At the ωB97X-D3(BJ) level, the gas-phase reaction Hf(N(CH3)2)4 + cyclo[NHSiH2NHSiH2] → Hf(NHSiH2NHSiH2N(CH3)2)(N(CH3)2)3 (second reactant: a molecular model of a silazane ring of two Si; surface modeled: silicon nitride) (remark: the new group bends back onto the metal, which a surface may not allow; the bond is only partly broken in the product) shows a partial charge on the product's hafnium atom (Hirshfeld scheme) of 0.68 e and a Hirshfeld atomic charge of the silicon at the reaction centre in the product of 0.40 e.

According to ωB97X-D3(BJ), the gas-phase reaction Hf(CH3O)3Cp + cyclo[CH2SiH2CH2SiH2] → Hf(CH2SiH2CH2SiH2OCH3)(CH3O)2Cp (second reactant: a molecular model of a carbosilane ring of two Si; surface modeled: a low-k organosilicate) (remark: the new group bends back onto the metal, which a surface may not allow; the bond is only partly broken in the product) has a partial charge on the product's hafnium atom (Hirshfeld scheme) of 0.66 e and a Hirshfeld atomic charge of the silicon at the reaction centre in the product of 0.34 e.

According to ωB97X-D3(BJ), the gas-phase reaction HfCpCl3 + Si(O)(OSiH3)2 → Hf(OSi(OSiH3)2(cyclo[CHCHCHCHCH]))Cl3 (second reactant: a molecular model of a silanone, which is an Si=O; surface modeled: silica) (remark: the new group bends back onto the metal, which a surface may not allow) has a partial charge on the product's hafnium atom (Hirshfeld scheme) of 0.67 e and a Hirshfeld atomic charge of the silicon at the reaction centre in the product of 0.56 e.

At the ωB97X-D3(BJ) level, the gas-phase reaction HfI4 + cyclo[OSiH2OSiH2OSiH2OSiH2] → Hf(OSiH2OSiH2OSiH2OSiH2I)I3 (second reactant: a molecular model of a siloxane ring of four Si; surface modeled: silica) (remark: the new group bends back onto the metal, which a surface may not allow; the bond is only partly broken in the product) shows a partial charge on the product's hafnium atom (Hirshfeld scheme) of 0.45 e and a Hirshfeld atomic charge of the silicon at the reaction centre in the product of 0.38 e.

According to ωB97X-D3(BJ), the gas-phase reaction HfCpCl3 + Si(O)(OSiH3)2 → Hf(OSiCl(OSiH3)2)CpCl2 (second reactant: a molecular model of a silanone, which is an Si=O; surface modeled: silica) has a partial charge on the product's hafnium atom (Hirshfeld scheme) of 0.65 e and a Hirshfeld atomic charge of the silicon at the reaction centre in the product of 0.56 e.

According to ωB97X-D3(BJ), the gas-phase reaction Hf(CH3O)3Cp + cyclo[OSiH2OSiH2] → Hf(OSiH2OSiH2OCH3)(CH3O)2Cp (second reactant: a molecular model of a siloxane ring of two Si; surface modeled: silica) has a partial charge on the product's hafnium atom (Hirshfeld scheme) of 0.74 e and a Hirshfeld atomic charge of the silicon at the reaction centre in the product of 0.46 e.

According to ωB97X-D3(BJ), the gas-phase reaction Hf(CH3)2Cp2 + Si(O)(OSiH3)2 → Hf(OSi(OSiH3)2(cyclo[CHCHCHCHCH]))(CH3)2Cp (second reactant: a molecular model of a silanone, which is an Si=O; surface modeled: silica) has a partial charge on the product's hafnium atom (Hirshfeld scheme) of 0.68 e and a Hirshfeld atomic charge of the silicon at the reaction centre in the product of 0.55 e.

At the ωB97X-D3(BJ) level, the insertion HfI$_{4}$(g) + SiCl$_{2}$(g) → Hf(SiCl$_{2}$I)I$_{3}$(g) (remark: the bond is only partly broken in the product) shows a partial charge on the product's hafnium atom (Hirshfeld scheme) of 0.32 e and a partial charge on the product's silicon atom (Hirshfeld scheme) of 0.16 e.